First-principles data

Crystal & Space group & System & Functional & Remark & Result \\
\hline
splitting of surface-bound SiH2I2 into surface-bound SiH2I and one iodine adatom on the Si termination of C54-TiSi2(111) precovered with CH3 at an areal density of 10.3 nm⁻² & - & 1.36 nm² cell & rev-vdW-DF2 & this method missed its lab check on clean surfaces' barriers; the layer has a lower arrangement that the search missed; the surface itself rearranges; counts from the reactant's rearranged layer; may include a further rebuilding of the surface; the barrier may be too low, as DFT didn't follow the whole path & E_TS − E(gas-phase reactant) 1.31 eV \\
non-crystalline In–Ga–Zn oxide with [In]:[Ga]:[Zn] = 1:1:4 & - & Ga atom (bonded to 4 O; 3.17 Å from the defect) at an O vacancy (charge +2; the missing O was bonded to 1 In, 1 Ga and 2 Zn; nearest metals Zn at 2.6 Å, In at 2.6 Å, Ga at 2.7 Å, Zn at 2.8 Å and Ga at 3.2 Å) & LAK on r2SCAN geometries & such values missed their lab check; a learned potential made the glass & C_Q(⁷¹Ga) 17.2 MHz \\
(0001) surface of β-Si3N4 covered with NH2 (6.0 nm⁻²) and NH (6.0 nm⁻²) & - & reaction N-SiH2(NHtBu)* + H → N-SiH(NHtBu)* + H2 (hydrogen abstraction by a radical; following N-H* + SiH2(NHtBu)2 → N-SiH2(NHtBu)* + tBuNH2; the grafted Si is bonded to one NH of the surface), 1.50 nm² cell & r2SCAN+rVV10 & - & vibrational zero-point contribution to the energy barrier from the adsorbed state -0.02 eV; zero-point correction to E_TS − E(separated reactants) 0.02 eV; zero-point energy correction to the reaction energy (separated reactants to separated products) 0.01 eV \\
amorphous Al2O3 with fluorine, reconstructed & - & one impact of a neutral 50 eV Ar atom, incident along the normal, on a line that passes 0.41 Å from Al 1.6 Å below the top and 1.94 Å from O 0.8 Å below the top, slab at 0 K, depths below the host's highest atom, negative above it & r2SCAN molecular dynamics & one trajectory, not a mean; a learned potential made the glass & distance from the projectile to the nearest atom at 32.6 fs 2.29 Å; distance from the projectile to the nearest atom at 50.4 fs 2.73 Å; distance from the projectile to the nearest atom at 151 fs 2.49 Å; distance from the projectile to the nearest atom at 210 fs 3.10 Å; distance from the projectile to the nearest atom at 261.6 fs 3.60 Å; distance from the projectile to the nearest atom at 314.4 fs 3.55 Å \\
wurtzite ZnO & - & sulfur-nitrogen pair (S_O–N_O), charge -1, C1 symmetry & PBEsol at r2SCAN's lattice & - & mean N–Zn distance (defect N to 4 Zn neighbours) 1.900 Å \\
wurtzite AlN & P63mc & C on N's site next to Zn on Al's site, in its lowest form at each charge & HSE & not checked against measurements & lowest diagonal component of the elastic dipole tensor in its principal axes, for charge state -1 and a Fermi level at the valence band edge (positive if it swells the crystal) 0.4 eV; middle eigenvalue of the elastic dipole tensor, charge state -1, E_F at the valence band maximum (positive for lattice expansion) 16.0 eV; P_1 in the -1 charge state for E_F = E_v (elastic dipole principal values ordered P_1 ≥ P_2 ≥ P_3, positive for dilatation of the crystal) 16.0 eV \\
ScSi & Cmcm & interstitial C next to a vacancy of Sc & r2SCAN + defect scattering theory & not checked against measurements; only metastable, as the same atoms are lower as a pair; another form has nearly the same energy & direction-averaged residual resistivity per atomic percent in the dilute limit 73.9 μΩ cm per at.%; dilute-limit defect resistivity per at.% for current along a 122 μΩ cm per at.%; dilute-limit defect resistivity per at.% for current along b 82.0 μΩ cm per at.%; c-axis residual resistivity per atomic percent in the dilute limit 18.2 μΩ cm per at.% \\
polar orthorhombic (Pca21) HfO2 with Ti on 6.25% of the cation sites & - & (001) film at 0% biaxial strain, one quasi-random Hf30Ti2O64 cell, uniform polarization reversal with the polar and spacer layers swapping roles & HSE06 on r2SCAN+rVV10 geometries & not checked against measurements; may be too low, as this method's own top may lie elsewhere & barrier height for polarization switching 32.5 meV per formula unit \\